Simulation summary

At the HSE06-D3(BJ)//r²SCAN+rVV10 level, the reaction O-SiMe2Cl* + O3 → O-SiMeCl(OOOMe)* (oxidant's insertion; following O-H* + SiMe2Cl2 → O-SiMe2Cl* + HCl; the grafted Si is bonded to one O of the surface) on α-cristobalite SiO2(101) surface with a single-silanol density of 4.9 nm⁻² (1.63 nm² cell) (remark: not checked against measurements) shows a pre-reaction adsorption energy, negative when bound of -0.06 eV, a reaction energy relative to the separated reactants of -2.74 eV and a reaction energy at the most stable site found, from separated reactants to product of -2.82 eV.

At the HSE06-D3(BJ)//r²SCAN+rVV10 level, the reaction GeH3SiH3(g) → GeH2SiH3* + H* (dissociative adsorption) at two bonded surface atoms (bare Ge and bare Ge) on Ge(110) surface with all other surface sites capped by H (1.36 nm² cell) (remark: not checked against measurements) shows a pre-reaction adsorption energy, negative when bound of -0.62 eV and a reaction energy relative to the separated reactants of -2.02 eV.

At the RPBE//r²SCAN+rVV10 level, the etch step (*Si)2(*SiF)SiF + NF3(g) → (*Si)(*SiF)SiF2 + *Si(NF2) (NF3 breaking the Si-Si back bond) on Si(100)-(2×1), with one F on each dimer atom (1.18 nm² cell) (remark: not checked against measurements) shows an initial-state adsorption energy Ead (negative for binding) of 0.26 eV and a reaction energy from separated reactants to product at the most favorable site found of -0.99 eV.